2H-lead(II) iodide (space group P-3m1) (-2.4% equibiaxial strain in (0001)) was studied in PBE+D3(BJ), where its directional harmonic mean hole mass ⟨1/m_h*⟩⁻¹ equals 0.638 m₀, its strain energy equals 4.170 meV atom⁻¹ and its mean in-plane stress (negative in compression) equals -0.684 GPa.
monoclinic La1 Na1 Nb1 O6 Sc1 (space group C2/m) (under uniaxial strain of +2% in the [100] direction) was studied in PBEsol (remark: doubtful), where its directional harmonic mean hole mass ⟨1/m_h*⟩⁻¹ equals 2.820 m₀.
Within PBEsol, orthorhombic Al2 H8 K1 Rb1 (space group Cmmm) is found to have a directional harmonic mean hole mass ⟨1/m_h*⟩⁻¹ of 0.800 m₀.
Within SCAN, PbFCl (space group P63/mmc) (+0.5% uniaxial strain along [0001]) is found to have a directional harmonic mean hole mass ⟨1/m_h*⟩⁻¹ of 0.880 m₀, a strain energy of -0.054 meV atom⁻¹ and a stress along the uniaxial loading direction (positive for tension) of 0.162 GPa.
rhombohedral Al1 Ga1 In1 S6 Sc1 (space group R3) was studied in PBE, where its directional harmonic mean hole mass ⟨1/m_h*⟩⁻¹ equals 0.922 m₀.
rhombohedral Ga1 In1 O3 (space group R3c) (under uniaxial strain of +1.5% in the [0001] direction) was studied in r2SCAN (remark: doubtful), where its directional harmonic mean hole mass ⟨1/m_h*⟩⁻¹ equals 1.495 m₀.
rhombohedral Al3 In1 Mg2 O8 (space group R-3m) was studied in PBEsol (remark: doubtful), where its directional harmonic mean hole mass ⟨1/m_h*⟩⁻¹ equals 1.721 m₀.
Within PBE, lanarkite (Pb2SO5) is found to have a directional harmonic mean hole mass ⟨1/m_h*⟩⁻¹ of 2.064 m₀.
Within PW91, monoclinic ordered Hf0.25Ti0.75O2 (space group Cm) (-1.5% equibiaxial strain in (100)) (remark: doubtful) is found to have a directional harmonic mean hole mass ⟨1/m_h*⟩⁻¹ of 3.402 m₀.
hexagonal Au1 Cs3 Se1 (space group P6_3/mmc) (lattice fixed to that of Cs3AuS) was studied in r2SCAN, where its directional harmonic mean hole mass ⟨1/m_h*⟩⁻¹ equals 2.081 m₀.
monoclinic Ba1 N8 Si4 Sr3 (space group Cm) ((001)-plane biaxial strain: +3%, cell clamped out of plane) was studied in PBEsol, where its directional harmonic mean hole mass ⟨1/m_h*⟩⁻¹ equals 0.837 m₀, its strain energy equals 18.81 meV atom⁻¹ and its mean in-plane stress (negative in compression) equals 6.814 GPa.
Within PBE, monoclinic Hf1 Mg4 O8 Si1 (space group C2/m) (P = 12 GPa) (remark: doubtful) is found to have a directional harmonic mean hole mass ⟨1/m_h*⟩⁻¹ of 3.423 m₀.